Task: estimate the r2SCAN+rVV10 result for Na<sub>2</sub>Tb<sub>3</sub>Mg<sub>2</sub>Zr<sub>2</sub>B<sub>8</sub> (space group #164).
Answer: Wulff-shape surface energy Σγ_hkl A<sub>hkl</sub>/ΣA_hkl 0.81 J m⁻², area fraction of the dominant facet family in the Wulff shape 63 %, flatness of the Wulff construction 3.23, elongation of the Wulff shape 1 and energy of formation of a 5 nm nanocrystal -0.456 eV per atom

Task: estimate the r2SCAN meta-GGA result for Sc<sub>4</sub>RuRhPb<sub>2</sub> (space group #123) (face: (0 0 1)).
Answer: Wulff-shape surface energy Σγ_hkl A<sub>hkl</sub>/ΣA_hkl 1.10 J m⁻², flatness of the Wulff construction 1.21, elongation of the Wulff shape 1, Wulff shape sphericity Ψ 0.96, energy of formation of a 5 nm nanocrystal -0.471 eV per atom and area fraction of {001} facets in the Wulff shape 12 %

Task: estimate the r2SCAN+rVV10 result for Rb2NaInBi2 (space group Ibam).
Answer: Wulff-shape surface energy Σγ_hkl A<sub>hkl</sub>/ΣA_hkl 0.31 J m⁻², area fraction of the dominant facet family in the Wulff shape 41 %, flatness of the Wulff construction 1.95, elongation of the Wulff shape 1.02, Wulff shape sphericity Ψ 0.87 and energy of formation of a 5 nm nanocrystal -0.428 eV per atom

Task: estimate the r2SCAN meta-GGA result for Gd<sub>2</sub>O<sub>3</sub> (space group #166).
Answer: Wulff-shape surface energy Σγ_hkl A<sub>hkl</sub>/ΣA_hkl 0.62 J m⁻², area fraction of the dominant facet family in the Wulff shape 54 %, flatness of the Wulff construction 2.61, elongation of the Wulff shape 1, Wulff shape sphericity Ψ 0.74 and energy of formation of a 5 nm nanocrystal -3.526 eV per atom